Simulation summary

Compound	Space group	Case	Theory	Largest eigenvalue of the on-site force-constant matrix (all other atoms held fixed) [eV/Å²]	Middle eigenvalue of the on-site force-constant matrix with all other atoms held fixed [eV/Å²]	Self-force constant along the softest principal axis with the rest of the lattice frozen [eV/Å²]
diamond cubic Si	#227	substitutional C paired with the O interstitial, charge 0, Cs symmetry, atom: the defect's O, with 2 Si as neighbours	r2SCAN	60.1	3.34	1.49